At the transition-state theory on r2SCAN+rVV10 (no better than guessing on published processes) level, the initial uptake of tris(acetylacetonato)ruthenium with no inhibitor on bare ruthenium (0001) substrate compared with AlN(0001) whose uppermost Al sites are 75% NH2-capped and 25% NH3-capped (precursor at 10 Pa) (remark: this method missed its lab check on sticking probabilities; first steps on ideal surfaces, not a film's selectivity; this approach missed its lab check on selectivity; uptake on AlN may be too high; uptake on Ru(0001) may be too high) shows a log10 of the uptake rate on Ru(0001) over that on AlN (150 °C) of 13.6, a log10 of the uptake rate on Ru(0001) over that on AlN (250 °C) of 12.7 and a log10 of the uptake rate on Ru(0001) over that on AlN (350 °C) of 12.0.